According to PET-MAD-S 1.6 (machine-learned potential), hexagonal Rh3Cu intermetallic (P-6m2) (remark: without LO-TO splitting) has an ω_max(Γ) of 246 cm^-1.
According to PBEsol, tetragonal ZrNiSi (zirconium nickel silicide) (I4/mmm) (remark: without LO-TO splitting) has an ω_max(Γ) of 387 cm^-1.
According to PBEsol, monoclinic Ta2WMo8 intermetallic (C2/m) (remark: without LO-TO splitting) has an ω_max(Γ) of 259 cm^-1.
At the PBEsol level, tetragonal Mg4LaIr2 intermetallic (P4_2/mnm) (remark: without LO-TO splitting) shows an ω_max(Γ) of 344 cm^-1.
According to PET-OMat-S (machine-learned potential), HfNi2B2 (I4/mmm) (remark: without LO-TO splitting) has an ω_max(Γ) of 721 cm^-1.
According to PBEsol, monoclinic Au3O4 (gold oxide) (P2_1/c) (remark: without LO-TO splitting) has an ω_max(Γ) of 583 cm^-1.
At the PBEsol level, rhombohedral Fe2CoNi intermetallic (R3m) (remark: without LO-TO splitting) shows an ω_max(Γ) of 320 cm^-1.
At the PET-OMAD-S (machine-learned potential) level, trigonal Pd2AuTe6 (palladium gold telluride) (P-31m) (remark: without LO-TO splitting) shows an ω_max(Γ) of 176 cm^-1.
At the PBEsol level, tetragonal Hg3STe2 (I-4m2) (remark: without LO-TO splitting) shows an ω_max(Γ) of 211 cm^-1.
At the PET-OMat-S (machine-learned potential) level, rhombohedral Ba4CaTe5 (barium calcium telluride) (R-3m) (remark: without LO-TO splitting) shows an ω_max(Γ) of 175 cm^-1.
According to PET-OMat-S (machine-learned potential), tetragonal BaGaAlTe4 (barium gallium aluminum telluride) (P4/nbm) (remark: without LO-TO splitting) has an ω_max(Γ) of 314 cm^-1.
According to PBEsol, trigonal MgCd3SeTe3 (P3m1) (remark: without LO-TO splitting) has an ω_max(Γ) of 262 cm^-1.